DFT results

| formula | symmetry | functional | result |
|---|---|---|---|
| YFeW2O8 | #2 | r²SCAN+U | ρ 7.37 g cm⁻³; energy above the convex hull of competing phases 32 meV atom⁻¹ |
| Zn2SiSe4 | #121 | DFT (r2SCAN) | ρ 4.70 g cm⁻³; energy above the convex hull of competing phases 10 meV atom⁻¹; cohesive energy 3.23 eV per atom |
| Pb4Sb2Te7 | #166 | r²SCAN+rVV10 | ρ 7.46 g cm⁻³; energy above the convex hull of competing phases 13 meV atom⁻¹; cohesive energy 3.07 eV per atom |
| ScCoNiSn | #216 | DFT (r2SCAN) | ρ 7.68 g cm⁻³; energy above the convex hull of competing phases 20 meV atom⁻¹; cohesive energy 4.61 eV per atom; density of states at the Fermi level 0.22 per eV per atom |
| Sr3Sn5 | #63 | BEEF-vdW | ρ 5.41 g cm⁻³; energy above the convex hull of competing phases -8 meV atom⁻¹; density of states at the Fermi level 0.45 per eV per atom |
| IrZn4 | #87 | DFT (r2SCAN) | ρ 10.96 g cm⁻³; energy above the convex hull of competing phases 38 meV atom⁻¹; cohesive energy 2.81 eV per atom; density of states at the Fermi level 0.31 per eV per atom |
| In2TeS2 | #36 | r²SCAN+rVV10 | ρ 4.76 g cm⁻³; energy above the convex hull of competing phases 53 meV atom⁻¹; cohesive energy 3.39 eV per atom |
| WMo7Se16 | Cm | r²SCAN+rVV10 | ρ 7.10 g cm⁻³; energy above the convex hull of competing phases 0 meV atom⁻¹; cohesive energy 4.64 eV per atom |
| InTeS | #14 | r²SCAN+rVV10 | ρ 5.50 g cm⁻³; energy above the convex hull of competing phases 58 meV atom⁻¹; cohesive energy 3.24 eV per atom |
| La5IrAu2 | #55 | r²SCAN+rVV10 | ρ 9.02 g cm⁻³; energy above the convex hull of competing phases 21 meV atom⁻¹; cohesive energy 5.24 eV per atom; density of states at the Fermi level 1.03 per eV per atom |
| Li3Sr2Sn5 | Ibam | DFT (r2SCAN) | ρ 5.04 g cm⁻³; energy above the convex hull of competing phases 30 meV atom⁻¹; cohesive energy 2.98 eV per atom; density of states at the Fermi level 0.16 per eV per atom |
| YCu2Sb2 | #63 | DFT (r2SCAN) | ρ 7.41 g cm⁻³; energy above the convex hull of competing phases 35 meV atom⁻¹; cohesive energy 3.92 eV per atom; density of states at the Fermi level 0.23 per eV per atom |